Calculated properties

crystal; case; theory; remark; result
Be-doped layered hexagonal ZnO (25% of cation sites, layers held flat); in-plane lattice fixed to that of wurtzite (0001) at -2% biaxial strain, one Zn36Be12O48 special quasirandom structure; PBEsol; not checked against measurements; total energy difference with respect to the wurtzite-phase film 275.5 meV per formula unit
(111) face of bare silver; ordered monolayer of the carboxylic acid C7HF5O2 (R-COOH → RCOO* + ½ H2, R = pentafluorophenyl); optB88-vdW on rev-vdW-DF2 geometries; this kind of calculation missed its lab check; packing density with the lowest energy per molecule among 2.78, 3.47 and 3.97 3.97 molecules/nm²
clean (110) surface of InP; "Ru atom (in O3Ru; bonded to 3 O, and to In of the surface) of reacted RuO4 (split into O3Ru (on In and P) and O (on In and P)), at a coverage of 0.68/nm²"; PBEsol ΔSCF on r²SCAN+rVV10 geometries; "not checked against measurements; other products may be lower; less sure, as electrons probably drifted into a level that the hole pulls down; less sure for a transition metal in a compound"; ruthenium 3d5/2 core-electron binding energy shift (ΔCEBE) from Ru bonded to 4 O in gaseous RuO4 -9.07 eV
formation of [ReO2(C6H6O7)(OH)(H2O)] and H2O from [ReO3(OH)(H2O)] and C6H8O7 in aqueous solution; ligand, in any protonation state: citrate; r²SCAN-D4/SMD//B3LYP-D4 with no outer waters; not checked against measurements, and ωB97M-V/SMD's mean absolute error on binding constants is 9.3 log units; base-10 logarithm of the equilibrium constant at 25 °C 0.0